DFT results

LiLaTe2 in R-3m; PET-MAD-S 1.6 (machine-learned potential); mean atomic volume 31.6 Å^3/atom